[r2SCAN+rVV10] Hg(AsF6)F (P21/c, no. 14): energy offset between the first and second valence bands = 0.00 eV
[r2SCAN+rVV10] SrTa2S6 (C2/m, no. 12): energy offset between the first and second valence bands = 0.58 eV
[r2SCAN meta-GGA] RbNa2RhH6 (P-3m1): energy offset between the first and second valence bands = 0.00 eV
[r2SCAN+rVV10] 4H-gallium selenide: energy offset between the first and second valence bands = 0.35 eV